Compound; System; Method; Remark; Vibrational frequency in the harmonic approximation [cm-1]
(101)-oriented alpha-cristobalite SiO2 with 4.9 Q3 Si-OH surface sites per nm²; band of the O-H stretch of OH bonded to Si (one mode per cell) at the reacting site after the step O-H* + RuCpEt(CO)2 → O-Ru(C5H5)(CO)2* + C2H6, supercell cross-section 1.6 nm²; DFT-PBEsol; "such values missed their lab check in r2SCAN+rVV10; the product may have lower forms"; 3682